When the reaction Rh(EtCp)(chd)(g) + 57/2 N2O(g) → Rh(s) + 13 CO2(g) + 6 H2(g) + 57/2 N2(g) + 5/2 H2O(g) (chd: 1,3-cyclohexadiene) is calculated with RPBE//rev-vdW-DF2 (remark: this method missed its lab check, putting depositions too far uphill), the reaction energy (electronic) is -67.74 eV, the thermodynamic driving force as ΔG of reaction at 200 °C, each gas at 1 bar is -84.12 eV, the thermodynamic driving force as ΔG of reaction at 300 °C, each gas at 1 bar is -87.05 eV and the thermodynamic driving force as ΔG of reaction at 400 °C, each gas at 1 bar is -90.04 eV.

When the reaction Mo(N(CH3)2)4(g) + 2 CH3CH(CH3)OH(g) → Mo(s) + 2 CH3C(CH3)O(g) + 4 HN(CH3)2(g) is calculated with r2SCAN+rVV10//rev-vdW-DF2 (remark: this method missed its lab check, putting depositions too far uphill), the reaction energy (electronic) is -0.07 eV, the thermodynamic driving force as ΔG of reaction at 200 °C, each gas at 1 bar is -2.57 eV, the thermodynamic driving force as ΔG of reaction at 300 °C, each gas at 1 bar is -3.06 eV and the thermodynamic driving force as ΔG of reaction at 400 °C, each gas at 1 bar is -3.55 eV.

We ran optB88-vdW//rev-vdW-DF2 on the reaction Ni(PF3)4(g) + Si2Cl6(g) + 3 H2(g) → NiSi2(s) + 4 PF3(g) + 6 HCl(g) (remark: this method missed its lab check, putting depositions too far uphill) and found that its reaction energy (electronic) is 5.69 eV, its thermodynamic driving force as ΔG of reaction at 200 °C, each gas at 1 bar is 1.73 eV, its thermodynamic driving force as ΔG of reaction at 300 °C, each gas at 1 bar is 0.96 eV and its thermodynamic driving force as ΔG of reaction at 400 °C, each gas at 1 bar is 0.21 eV.

We ran rev-vdW-DF2 on the reaction 2 Ni(Me-amd)2(g) + SiH2Cl2(g) → Ni2Si(s) + 3 HMe-amd(g) + CH3NCCH2(g) + HCN(g) + 2 HCl(g) (HMe-amd: N,N'-dimethylacetamidine, Me-amd: N,N'-dimethylacetamidinate) (remark: this method missed its lab check, putting depositions too far uphill) and found that its reaction energy (electronic) is 0.84 eV, its thermodynamic driving force as ΔG of reaction at 200 °C, each gas at 1 bar is -2.20 eV, its thermodynamic driving force as ΔG of reaction at 300 °C, each gas at 1 bar is -2.79 eV and its thermodynamic driving force as ΔG of reaction at 400 °C, each gas at 1 bar is -3.38 eV.